4H-SiC, complex of C-site B and an interstitial F atom, 4H polytype, charge +2, Cs symmetry, local vibrational mode: the highest of 2, mainly a stretch of F-B | r2SCAN | harmonic vibrational frequency: 1055 cm⁻¹ | ω_harm (defect B: ¹¹B → ¹⁰B): 1089 cm⁻¹
a shorted capacitor of wurtzite Al0.86Sc0.14N (0001) between Ta-ended TaN(111) electrodes, 8 cation planes thick, ordered alloy with zigzag chains of the rarer cation, rock-salt TaN strained to fit the film, abrupt single-domain model | LDA on r2SCAN+rVV10 geometries (remark: the same calculation in HSE06 missed its lab check; an electrode reconstructed) | electron SBH at the interface on the tail side of the polarization vector: 1.46 eV | n-type Schottky barrier with polarisation pointing towards the interface: 1.63 eV | Schottky barrier for holes Φ_Bp (P away from the contact): 1.85 eV | hole injection barrier at the electrode to which the polarization points: 1.69 eV
bilayer of MoSiGeN4 (N-Ge-N-Mo-N-Si-N from the bottom) on MoSiGeN4 (N-Si-N-Mo-N-Ge-N from the bottom) in AbBcBbA BcCaCcB stacking, stacking listed bottom to top, anions in uppercase | rev-vdW-DF2 with spin-orbit coupling (remark: not checked against measurements) | V_top − V_bottom (mean electrostatic potential at each layer's atoms): 79.5 mV
hydrogen-passivated silicon (001) 2×1 surface at −1.5% strain parallel to the surface, reaction H* + H* → H2(g) (recombinative desorption; both atoms leave one Si atom) with both atoms from the first of two neighbouring top atoms that aren't dimerised (SiH-H and SiH-H), A = 2.29 nm² per surface cell | HSE06-D3(BJ)//r2SCAN+rVV10 (remark: not checked against measurements; includes a rearrangement after desorption) | desorption energy E_des (gaseous product): -0.13 eV